monoclinic Ag2Te2S (space group #12) by r2SCAN+rVV10 -> cell volume per atom 26.8 Å³ per atom
tetragonal SnS2 (space group #122) by HSE06 -> theoretical smallest direct band-gap energy E_g,dir 2.97 eV [lab value: SnS2 (CdI2 type (C6), P-3m1): smallest direct gap 2.88 eV (direct transition, optical absorption)]
tetragonal ordered In0.75Al0.25P (space group #121), temperature: 300 by r2SCAN+rVV10 -> largest principal value of the r2SCAN BTE lattice thermal conductivity tensor at 300 K 36.12 W/m·K, κ_L (avg., isotopically pure, 300 K, r2SCAN-BTE) 35.47 W/m·K, r2SCAN BTE 4ph share of heat-carrying phonon scattering at T = 300 K 17.5 %, MFP below which phonons contribute 50% of κ_lat at 300 K (r²SCAN, BTE) 558.4 nm, κ_L along a at 300 K (BTE, r2SCAN) 36.12 W/m·K, κ_ph(300 K) parallel to b from the Peierls–Boltzmann equation at the r²SCAN level 36.12 W/m·K
Ti3O3N2 (space group Cmcm) by HSE06 -> E_f -2.50 eV/atom
β-MoMgO4 by r2SCAN -> density 3.81 g/cc, energy relative to competing phases -46 meV per atom, cohesive energy 5.61 eV/atom
monoclinic Mg6Se5S (space group #12) by r2SCAN+rVV10 -> total magnetic moment per atom 0.00 μ_B/atom
Sc2Ir6B (space group Fm-3m), gap: HSE06, wavelength: 365, period: 100, width: 30, height: 150 by PBEsol, with independent particles -> thin-film refractive index (n) at λ = 365 nm 3.43, Im(ñ) of the film at 365 nm 3.34
orthorhombic Nb3N2 (space group #71) by rev-vdW-DF2 -> density 8.25 g/cc, energy relative to competing phases 74 meV per atom, N(E_F) 0.57 per eV per atom
orthorhombic ZnTi2Ge3 (space group #38) by isotropic Eliashberg theory in r2SCAN -> superconducting critical temperature T_c (isotropic Migdal–Eliashberg, r2SCAN) 0.4 K
orthorhombic Bi2SiO5 (space group #36), temperature: 300, mass of: Si, mass: 72.6 by Boltzmann equation in r2SCAN, with Si's mass set to 72.6 -> r2SCAN Boltzmann-transport lattice thermal conductivity κ_lat at 300 K, averaged over x, y and z, with the mass of one element artificially changed 1.86 W/m·K, maximum directional κ_L at 300 K from the r2SCAN phonon Boltzmann transport equation with one element's mass modified 2.84 W/m·K, lattice thermal conductivity along the least conductive direction at 300 K (BTE, r2SCAN, one element's atomic mass modified) 1.13 W/m·K, lattice thermal conductivity anisotropy κ_max/κ_min at 300 K with one element's mass changed (BTE, r2SCAN) 2.51, mean phonon thermal conductivity of the isotopically pure crystal at 300 K from the Boltzmann transport equation in r2SCAN, with the mass of one element altered 1.86 W/m·K, r²SCAN BTE mode-averaged phonon linewidth normalized by frequency at 300 K with mass substitution on one element 4.15 %
trigonal Ga3Au2Pd (space group #164) by r2SCAN -> density 11.84 g/cc, energy relative to competing phases 181 meV per atom, cohesive energy 3.43 eV/atom, N(E_F) 0.36 per eV per atom
trigonal Mg2SrN2 (space group #164) by evGW0 from r2SCAN -> minimum vertical QP gap in eigenvalue-only self-consistent GW with fixed W (evGW0) 3.48 eV